KTaO3/KNbO3 on KTaO3(001); a dielectric-dependent hybrid with spin–orbit coupling; valence-band offset (KTaO3 minus KNbO3) -0.210 eV; theoretical Eg(KTaO3) 3.775 eV; theoretical Eg(KNbO3) 2.902 eV
film of orthorhombic Ag3Sn(100) on cubic Ca(111); r2SCAN+rVV10; work per unit area to separate the interface into two free surfaces 1.69 J/m^2; shortest interatomic distance across the interface 2.92 Å; ΔΦ (Ag3Sn relative to Ca) 1.43 eV
Se-doped WSi2(110)/Si(001) interface (Se on Si site), 1.12×10¹⁴ atoms/cm²; r²SCAN (remark: an idealized interface; this method failed its lab check); energy of the substitutional solute deep inside the Si region, relative to the primary interface site 1.98 eV; E(Si site, 7th Si atomic layer) − E(main interface site) 1.83 eV; site energy when replacing a host atom in the third silicon atomic layer, with the main interface site taken as zero 0.56 eV; energy on the substitutional site in the first atomic layer of Si relative to the main interface site 0.00 eV; energy of the Si-site substitutional defect in the first atomic layer on the WSi2 side, relative to the primary interface site 0.27 eV; ΔE (substituting for Si in bulk WSi2, relative to the main interface site) 2.91 eV
Hf3Ti on a HfO2 substrate; r2SCAN with HSE06 band edges (remark: a learned potential made the glass; doubtful); p-type Schottky barrier height 4.254 eV